{"compound": "reaction Ir(cod)(Cp)* → Ir(cyclo[CCHCHCHCH])(cod)* + H* on Ir(211) precovered with 5.5 H per nm²", "system": "1.82 nm² cell, cod: 1,5-cyclooctadiene", "method": "harmonic transition-state theory on optB88-vdW//rev-vdW-DF2", "remark": "the same calculation in rev-vdW-DF2 missed its lab check on clean surfaces' barriers; the barrier may be far too high, as the path may not begin at the reactant's lowest pose; may be too fast, as any rise to the separated fragments isn't counted", "log10 of the reaction probability per collision from the gas (300 °C, if the layer doesn't block it)": 0.0}
{"compound": "the reaction MoO2I2* → MoOI2* + O* on Mo(110) precovered with 10.7 CO per nm²", "system": "1.12 nm² cell", "method": "harmonic transition-state theory on rev-vdW-DF2", "remark": "this method missed its lab check on clean surfaces' barriers; the saddle has no imaginary mode on a rigid slab; may be too fast, as any rise to the separated fragments isn't counted", "log10 of the reaction probability per collision from the gas (300 °C, if the layer doesn't block it)": 0.0}